Simulation summary

## PS2SbY4 (space group P2/m), Mössbauer hyperfine parameters of 121Sb
r2SCAN results
isomer shift against InSb (Sb): 1.63 mm/s
quadrupole coupling (Sb): -0.74 mm/s
field gradient Vzz (Sb): 1.68 ×10²¹ V/m²
field gradient's asymmetry (Sb): 0.43

## CaF12Sb2 (space group P-1), Mössbauer hyperfine parameters of 121Sb
r2SCAN+rVV10 results
isomer shift against InSb (Sb): 9.91 mm/s
quadrupole coupling (Sb): -1.80 mm/s
field gradient Vzz (Sb): 4.11 ×10²¹ V/m²
field gradient's asymmetry (Sb): 0.23

## Pd3RhSb2 (space group Ibam), Mössbauer hyperfine parameters of 121Sb
r2SCAN results
isomer shift against InSb (Sb): 1.12 mm/s
quadrupole coupling (Sb): 5.89 mm/s
field gradient Vzz (Sb): -13.4 ×10²¹ V/m²
field gradient's asymmetry (Sb): 0.27

## Ge3SbSc8Te4 (space group R-3m), Mössbauer hyperfine parameters of 121Sb
r2SCAN results
isomer shift against InSb (Sb): 1.42 mm/s
quadrupole coupling (Sb): -0.07 mm/s

## Cl6HgSbTl (space group P-31c), Mössbauer hyperfine parameters of 121Sb
r2SCAN+rVV10 results
isomer shift against InSb (Sb): -10.82 mm/s
quadrupole coupling (Sb): -0.19 mm/s
field gradient Vzz (Sb): 0.44 ×10²¹ V/m²
field gradient's asymmetry (Sb): 0.00

## Pd6AgSb (space group P4/mmm), 121Sb Mössbauer spectrum
r2SCAN results
isomer shift against InSb (Sb): 0.72 mm/s
quadrupole coupling (Sb): -0.26 mm/s
field gradient Vzz (Sb): 0.59 ×10²¹ V/m²
field gradient's asymmetry (Sb): 0.00

## AlSb2Zr5 (space group I4/mcm), Mössbauer hyperfine parameters of 121Sb
r2SCAN results
isomer shift against InSb (Sb): 2.20 mm/s
quadrupole coupling (Sb): -5.24 mm/s
field gradient Vzz (Sb): 12.0 ×10²¹ V/m²
field gradient's asymmetry (Sb): 0.93

## BaSb(PO4)2 (space group P-3), 121Sb Mössbauer spectrum
r2SCAN results
isomer shift against InSb (Sb): -3.90 mm/s
quadrupole coupling (Sb): 1.13 mm/s
field gradient Vzz (Sb): -2.59 ×10²¹ V/m²
field gradient's asymmetry (Sb): 0.00

## Ba6NSb2Se (space group P2_1/c), Mössbauer hyperfine parameters of 121Sb
r2SCAN+rVV10 results
isomer shift against InSb (Sb): 1.00 mm/s
quadrupole coupling (Sb): 1.56 mm/s
field gradient Vzz (Sb): -3.55 ×10²¹ V/m²
field gradient's asymmetry (Sb): 0.51

## O6SbV2 (space group P4_2nm), Mössbauer hyperfine parameters of 121Sb
r2SCAN results
isomer shift against InSb (Sb): 7.38 mm/s
quadrupole coupling (Sb): -2.44 mm/s
field gradient Vzz (Sb): 5.57 ×10²¹ V/m²
field gradient's asymmetry (Sb): 0.47

## CuS4Sb2 (space group Fd-3m), Mössbauer hyperfine parameters of 121Sb
r2SCAN results
isomer shift against InSb (Sb): -7.11 mm/s
quadrupole coupling (Sb): 1.18 mm/s
field gradient Vzz (Sb): -2.69 ×10²¹ V/m²
field gradient's asymmetry (Sb): 0.00

## Cl6H5O2Sb (space group C2/c), Mössbauer hyperfine parameters of 121Sb
r2SCAN+rVV10 results
isomer shift against InSb (Sb): 4.70 mm/s
quadrupole coupling (Sb): 1.92 mm/s
field gradient Vzz (Sb): -4.39 ×10²¹ V/m²
field gradient's asymmetry (Sb): 0.33

## Li3SbSe3 (space group R3c), Mössbauer hyperfine parameters of 121Sb
r2SCAN results
isomer shift against InSb (Sb): -3.89 mm/s
quadrupole coupling (Sb): 10.05 mm/s
field gradient Vzz (Sb): -22.9 ×10²¹ V/m²
field gradient's asymmetry (Sb): 0.00

## Sr2Au4Ga3Sb (space group P-4m2), 121Sb Mössbauer spectrum
r2SCAN results
isomer shift against InSb (Sb): -0.69 mm/s
quadrupole coupling (Sb): 4.20 mm/s
field gradient Vzz (Sb): -9.58 ×10²¹ V/m²
field gradient's asymmetry (Sb): 0.00

## AsPd8Sb2 (space group C2/m), Mössbauer hyperfine parameters of 121Sb
r2SCAN results
isomer shift against InSb (Sb): 1.77 mm/s
quadrupole coupling (Sb): -1.54 mm/s
field gradient Vzz (Sb): 3.52 ×10²¹ V/m²
field gradient's asymmetry (Sb): 0.14

## SbSe3Sn2Y6 (space group C2/m), Mössbauer hyperfine parameters of 121Sb
r2SCAN+rVV10 results
isomer shift against InSb (Sb): 1.63 mm/s
quadrupole coupling (Sb): -1.18 mm/s
field gradient Vzz (Sb): 2.70 ×10²¹ V/m²
field gradient's asymmetry (Sb): 0.33